DFT results

formula  space group  case  functional  remark  result
copper zinc tin oxide Cu2ZnSnO4  Pmm2  Cu-site In (In_Cu) (site 1 of 2), 1 in 8  r2SCAN+D3(BJ)  -  ⟨d⟩ from the doped site to its 4 NNs 2.129 Å
Cd3ZnS4  R3m  neutral Zn interstitial, 32-atom cell, from the pure elements  DFT-LDA  doubtful: it includes the strain energy of another functional's geometry  defect formation energy 2.19 eV
4Hc-tantalum diselenide  -  Ta-site Hf (Hf_Ta) (site 1 of 2), 1 in 16  HSE06+D3(BJ)  doubtful: it includes the strain energy of another functional's geometry  energy of substitution -1.20 eV
Pd5AuAl6 intermetallic  P2/m  (001) surface plane, 13.0 Å film  r2SCAN meta-GGA  -  E_vac − EF 4.83 eV